Si dangling bond back-bonded to two Si and one O near the interface of the HfO2/SiO2/Si(001) stack, interface 1 (SiO2 on the upper Si(001) face), 0.6 Å into the Si; HISS (remark: one site in one model; the same calculation in HSE06 failed its lab check); (+1/0) charge transition level above the Si VBM 0.50 eV
interstitial H near the interface of SiO2 on Si(001) under 1.5% biaxial tension, 5.5 Å into the amorphous SiO2 from interface 1, bonded to 1 O at charge +1, bonded to 1 Si at charge -1; HISS (remark: one site in one model; a metastable level in HSE06; the same calculation in HSE06 missed its lab check); (0/-1) charge transition level above the Si VBM 0.28 eV
Si vacancy near the Si4O5N2/Si(001) interface, 5.0 Å into the Si from interface 2, Si coordination 4; DFT (r2SCAN) (remark: one site in one model; one charge is only metastable; the same calculation in HSE06 missed its lab check); (+2/+1) charge transition level above the Si VBM -0.28 eV
H interstitial close to the Si(001)/Si3N4 interface, 8.5 Å into the Si from interface 1, bonded to 2 Si at charge +1, bonded to 1 Si at charge -1; HISS (remark: one site in one model; the same calculation in HSE06 missed its lab check); (+1/-1) charge transition level above the Si VBM 1.13 eV
H_i near the interfaces of the ZrO2/SiO2/Si(001) stack, depth 6.5 Å in Si at interface 1 (top (001) Si face against SiO2), bonded to 2 Si in charge state +1 and to 1 Si in charge state -1; TASK (remark: one site in one model; a metastable level in HSE06; the same calculation in HSE06 missed its lab check); (0/-1) charge transition level above the Si VBM 0.62 eV
H interstitial close to the Si(001)/Al2O3 interface, 7.9 Å into the Si from interface 2, the lower (001) face of Si against Al2O3, bonded to 2 Si at charge +1, bonded to 1 Si at charge -1; DFT (r2SCAN) (remark: one site in one model; a metastable level in HSE06; the same calculation in HSE06 missed its lab check); (+1/0) charge transition level above the Si VBM 0.52 eV; (0/-1) charge transition level above the Si VBM 0.56 eV
H interstitial close to the Si(001)/HfO2 interface, 7.9 Å into the Si from interface 2, the lower (001) face of Si against HfO2, bonded to 2 Si at charge +1, bonded to 1 Si at charge -1; HISS (remark: one site in one model; its depth differs with its charge; the same calculation in HSE06 missed its lab check); (+1/-1) charge transition level above the Si VBM 1.11 eV
an O vacancy near the interface of Hf0.5Zr0.5O2/SiO2 on Si(001), 0.1 Å into the amorphous Hf0.5Zr0.5O2 from interface 3, the second interface of SiO2 with Hf0.5Zr0.5O2, at a site bonded to 1 Si + 1 Zr; TASK (remark: one site in one model; one charge is only metastable; the same calculation in HSE06 missed its lab check); (+1/0) charge transition level above the Si VBM -1.09 eV
an N vacancy near the interface of Si2N2O on Si(001), 3.2 Å into the amorphous Si2N2O from interface 2, at a site bonded to 3 Si; DFT (r2SCAN) (remark: one site in one model; one charge is only metastable; the same calculation in HSE06 missed its lab check); (+1/0) charge transition level above the Si VBM 0.80 eV